Crystal & Symmetry & Case & Method & Remark & Result \\
\hline
Be$_2$SnSiAs$_4$ & I-4, #82 & chromium at the tin position & r2SCAN with HSE06 band edges & - & unpaired-electron count n$_{unp}$ at a net charge of 0 2; unpaired-electron count n$_{unp}$ at a net charge of -1 3 \\
Cu$_2$Ga$_2$TeS$_3$ & C2, #5 & vanadium at the copper position & r2SCAN with HSE06 band edges & - & unpaired-electron count n$_{unp}$ at a net charge of +2 2; unpaired-electron count n$_{unp}$ at a net charge of +1 3; unpaired-electron count n$_{unp}$ at a net charge of -1 3 \\
ε-Ag$_2$V$_4$O$_{11}$ & C2/m, #12 & silicon at the vanadium position, on the 4i (0.37, 0, 0.58) site & r2SCAN with HSE06 band edges & further charges may be stable & unpaired-electron count n$_{unp}$ at a net charge of +2 1; unpaired-electron count n$_{unp}$ at a net charge of 0 1; unpaired-electron count n$_{unp}$ at a net charge of -1 0.00 \\
BaAl$_4$O$_7$ & Pnma, #62 & aluminum self-interstitial & r2SCAN with HSE06 band edges & further charges may be stable & unpaired-electron count n$_{unp}$ at a net charge of +3 0.00; unpaired-electron count n$_{unp}$ at a net charge of +2 1; unpaired-electron count n$_{unp}$ at a net charge of +1 0.00 \\